formula; space group; case; functional; remark; DOS within ~0.4 eV of E_F [states/eV per atom]
AuGaO2; P63/mmc; neutral Au vacancy, 32-atom cell; PW91; doubtful; 0.143
dhcp Al; P63/mmc; neutral N interstitial, 48-atom cell; r2SCAN; -; 0.335
Hf2ZrSe5Te; P3m1, No. 156; -; PBE+D3(BJ); -; 0.159
TaNbN; P3m1, No. 156; vanadium substituting for Ta, 1 in 9; PBEsol; -; 0.439